First-principles data

4-atom Ru cluster on the Ta(110) surface, most favorable adsorption geometry found, cluster unreacted with the surface; r²SCAN+rVV10 (remark: this method missed its lab check); cluster binding energy per atom vs. separated adatoms on the surface (positive = bound) -0.12 eV; energy cost of splitting off one atom as an isolated adatom -0.07 eV; energy per atom relative to the bulk metal -0.12 eV; Eb/n relative to isolated gas-phase atoms (positive = bound) 6.79 eV; binding energy relative to separate adsorbed clusters of 2 and 2 atoms (positive if bound) 0.05 eV